Formula; Symmetry; System; Functional; Remark; Result
an N vacancy near the interface of pseudomorphic Al0.5Ga0.5N on GaN(0001); -; 4.2 Å into the GaN from interface 1, the Ga face, (0001), of GaN against Al0.5Ga0.5N, at a site bonded to 4 Ga; DFT-HSE06; "one site in one model; a metastable level; this method missed its lab check"; "transition level above valence band of Al0.5Ga0.5N (+2/+1) 0.86 eV; transition level below conduction band of Al0.5Ga0.5N (+2/+1) 3.29 eV"
polar orthorhombic (Pca21) HfO2 with Sr on 6.25% of the cation sites and Mo on 6.25% of the cation sites; -; stress-free, one quasi-random Hf28Sr2Mo2O64 cell, single domain, axis 1 the long one and 3 along the polarization as counted from fluorite; DFT-r2SCAN; not checked against measurements; "elastic constant C44 83 GPa; elastic constant C55 69 GPa; elastic constant C66 109 GPa"
polar orthorhombic (Pca21) ZrO2 with V on 3.12% of the cation sites and N on 1.56% of the anion sites; -; stress-free, one quasi-random Zr31VO63N cell, single domain, axis 1 the long one and 3 along the polarization as counted from fluorite; r2SCAN+rVV10; not checked against measurements; "elastic constant C44 84 GPa; elastic constant C55 81 GPa; elastic constant C66 119 GPa"
bare β-Si3N4 (0001) surface; -; "C atom (in C5H16NSi2; bonded to 3 H and Si; one of 5 alike) of reacted SiMe3(NHSiMe3) (split into C5H16NSi2 (on N and Si) and CH3 (on Si)), surface coverage 0.67 nm⁻²"; PBEsol ΔSCF on r2SCAN+rVV10 geometries; "its lab check passed, but had no case like this; the surface is metastable, as it has a lower form; other products may be lower"; core-level C 1s binding energy (from the vacuum level of the adsorbate-free surface, calibrated to one measured line) 289.96 eV
an O vacancy near the interface of amorphous SiO2 on β-Ga2O3(-201); -; 1.3 Å into the amorphous SiO2 from interface 2, at a site bonded to 2 Si; HISS; "one site in one model; a metastable level in HSE06; the same calculation in HSE06 missed its lab check"; "transition level above valence band of β-Ga2O3 (+2/+1) 4.41 eV; transition level above valence band of β-Ga2O3 (+1/0) 3.74 eV"
V_O near the interfaces of a HfO2/SiO2 bilayer on Si(110); -; 4.8 Å into the amorphous HfO2 from interface 2, the first interface of SiO2 with HfO2, total charge +1, reaction: H in the O vacancy → the vacancy + H on a nearby anion; HISS + transition-state theory with a kT/h prefactor; "one path at one site in one model; the products have a lower arrangement; not checked against measurements"; "log10 of the zero-point-corrected reverse rate per second (at 125 °C) 10.1; log10 of the zero-point-corrected reverse rate per second (at 400 °C) 11.5"
gaseous Zr(NMe2)3(OSiH3); -; name: tris(dimethylamido)(siloxo)zirconium; binary-encounter-Bethe (BEB) theory on Hartree-Fock orbitals with an ωB97M-V threshold; not checked against measurements; "total electron-impact ionization cross section at 50 eV 30.6 Å²; total electron-impact ionization cross section at 70 eV 32.7 Å²; total electron-impact ionization cross section at 100 eV 32.0 Å²; total electron-impact ionization cross section at 200 eV 25.6 Å²; total electron-impact ionization cross section at 500 eV 15.1 Å²; total electron-impact ionization cross section at 1000 eV 9.14 Å²"
wurtzite beryllium monoxide; P63mc; K on the Be site; DFT-HSE06; -; "distance from the K atom to its nearest neighbour, O (charge +1) 2.11 Å; displacement of the K atom from the lattice site (charge +1) 0.18 Å; distance from the K atom to its nearest neighbour, O (charge 0) 2.08 Å; displacement of the K atom from the lattice site (charge 0) 0.20 Å; distance from the K atom to its nearest neighbour, O (charge -1) 2.16 Å; displacement of the K atom from the lattice site (charge -1) 0.09 Å"
single Fe adatom on the Pt(111) surface; -; -; DFT-PBEsol; the same calculation in r2SCAN+rVV10 missed its lab check on metal adatoms; adsorption energy from the free atom (negative if bound) -4.916 eV
alpha-quartz SiO2; P3221; Hf on Si's site next to interstitial Cu, charge 0, spin 1/2, about C1 symmetry, nucleus: Hf with 4 O at 1.93 to 1.98 Å and 1 Cu at 2.61 Å, part of the defect, 2.61 Å from the atom with the most spin; DD-PBE0 on HSE06 geometries; "hardly checked against measurements for such a metal; this charge is never the stable one; the isotropic part lacks core polarization"; "isotropic ¹⁷⁷Hf hyperfine coupling a 282 MHz; axial ¹⁷⁷Hf hyperfine coupling b (A∥ = a + 2b) 11.2 MHz"
F_O in amorphous Ga-Zn oxide (Ga:Zn = 1:5); -; O site, d(O–Zn) = 1.82, 2.05, 2.12, 2.18 Å in the pristine structure; DFT-r2SCAN; "a learned potential made the glass; not checked against measurements; one site in one model; one of its charges may have a lower form; in a larger cell the conduction band may take its electrons"; transition level below conduction band (+1/-1) -0.59 eV
interstitial In near the interface in model 2 of a-SiO2 on a-InGaZnO4; -; 0.6 Å from interface 1 in a-SiO2, bonded to 6 O for q = +3 and to 6 O for q = +1; DFT-r2SCAN; "one site in one model; includes a wider rearrangement of the stack; not converged with the cell's size; the same calculation in HSE06 missed its lab check"; effective correlation energy U (charge +2) -1.26 eV
GaN(10-10) fully terminated with OH on the top Ga atoms and H on the top N atoms, one per atom; -; recoil ejection of Ga(OH) from the surface, Ga(OH) with 3 Ga-N bonds to the surface given 12.06 eV of translational energy straight out along the normal, its Ga starting 2.15 Å under the highest atom, single run in a 0.99 nm² cell at 0 K; r2SCAN molecular dynamics; -; largest displacement in the slab (as the Ga(OH) comes clear) 1.44 Å
hafnon (hafnium(IV) silicate); -; complex formed by Al on the Si site and P on the Si site, charge +1, spin 1/2, about Cs symmetry, nucleus: O with 1 Si at 1.63 Å and 2 Hf at 2.11 to 2.31 Å, 2.77 Å from the atom with the most spin, mean of 2 alike; DFT-HSE06; -; net p spin on the atom (in its PAW sphere) 0.029 electrons
cobalt disilicide (CoSi2); Fm-3m; Fe diffusion by exchange with a vacancy, Co-site species + V_Co pair, chemical-potential range cut off by elemental precipitation or spontaneous vacancies, stability against other compounds not imposed; RPBE on r2SCAN geometries; "the same calculation in r2SCAN missed its lab check; an upper bound; a lower path may be missing; diffusion in real samples may be far faster"; "activation energy of diffusion with equilibrium vacancies (Co-rich) 4.06 eV; activation energy of diffusion with equilibrium vacancies (Si-rich) 2.82 eV"
amorphous InZnO_x (In/Zn = 1/1); -; "O atom (bonded to 2 In and 2 Zn; 2.66 Å from the defect) at interstitial H (charge +1; as a hydroxyl; nearest metals Zn at 2.5 Å, Zn at 2.5 Å, In at 2.7 Å, In at 3.0 Å and In at 3.0 Å)"; DFT-r2SCAN; "not checked against measurements; a learned potential made the glass; without the cell's charged background, about 0.2 eV higher per unit of positive charge; with the core hole its sign may differ"; "initial-state O 1s binding-energy shift (relative to its element's mean in the defect-free film) 0.14 eV; initial-state O 1s binding-energy shift (relative to the same atom without the defect) 0.07 eV"